| Compound | Symmetry | Case | Theory | Remark | Result | experimental value |
|---|---|---|---|---|---|---|
| WC-type zirconium monotelluride | - | S_Te center, substituted fraction x = 1/18 | HSE06 | - | average DOS within approximately ±0.4 eV of the Fermi level 0.154 states/eV per atom | - |
| (11-20) rhombohedral cadmium sulfide surface | R3m | slab thickness = 10.3 Å | PBEsol | - | conduction band minimum below the vacuum level 4.36 eV | CdS (P63mc): electron affinity = 4.5 eV (n-type) |
| tetragonal CsMg4Bi3 | P4/mmm | V_Bi× center (4-fold site), 32-atom supercell | optPBE-vdW | - | total magnetic moment per cell 0.999 Bohr magnetons; highest spin moment of any atom 0.048 Bohr magnetons | - |
| CrCo4 | C2/m | neutral Cr-on-Co antisite, 30-atom cell | PBEsol | doubtful: it relaxed to a cell whose proportions differ from the given one's by over 8% | average DOS within approximately ±0.4 eV of the Fermi level 1.476 states/eV per atom; spin polarisation near the Fermi level -12.17 %; total magnetic moment per cell 15.15 Bohr magnetons; highest spin moment of any atom 1.073 Bohr magnetons | - |
| Nb2Co2In | P4/mbm | (100) surface, 10.5 Å film | LDA | - | work function φ 4.41 eV | - |
| cubic BaIrP | P213 | Sb_P center, substituted fraction x = 1/16 | LDA | doubtful: it includes the strain energy of another functional's geometry | ΔE_sub 1.41 eV | - |
| Cs2CdS2 | Ibam | neutral S interstitial, 50-atom cell | HSE06 | - | theoretical maximum gap around the Fermi energy 3.261 eV; theoretical energy of the lowest unoccupied state relative to the highest occupied state 3.261 eV | - |
| Mn4Co5Ga | P4/mmm | - | r²SCAN | - | average DOS within approximately ±0.4 eV of the Fermi level 0.743 states/eV per atom; spin polarisation near the Fermi level 48.72 %; highest spin moment of any atom 3.123 Bohr magnetons | - |
| NaClF2 | R-3m | (10-10) surface, 6.5 Å film | HSE06 | - | conduction band minimum below the vacuum level 4.25 eV | - |
| tetragonal InGa2Te4 | I-4 | Ga_In× center, 35 atoms per supercell, pure elements as reference | PBEsol | - | formation energy -0.02 eV | - |
| Pd4Au4Bi | - | (100)-oriented film, ca. 9 Å thick, in the ordered crystal's own setting, outermost Au sites occupied by Cd | PBEsol | - | average nearest-neighbor distance ⟨dNN⟩ 2.769 angstrom; thickness between the outermost atoms 7.283 angstrom; nearest-neighbour separation between a substitutional atom and the host film 2.786 angstrom | - |
| trigonal tin sesquiselenide | P-3m1 | freestanding sheet, layer number N = 1 | optB88-vdW | - | work function φ 5.51 eV | - |
| rhombohedral Ca2MnI6 | R-3 | - | PBEsol+DMFT | - | theoretical Eg 4.09 eV | - |
| (11-20) trigonal YCuSe2 surface | P3m1 | slab thickness = 4.0 Å | PBEsol | - | VBM depth below vacuum 5.11 eV | - |
| tetragonal YCo2P2 | P4/nmm | - | PBEsol | without LO-TO splitting | top zone-centre optical mode 423 1/cm | - |
| monoclinic ordered In0.75Al0.25As | Pm | Zn_Al center (site 1 of 2), substituted fraction x = 1/4 | LDA | doubtful: it includes the strain energy of another functional's geometry | ΔE_sub 1.00 eV | - |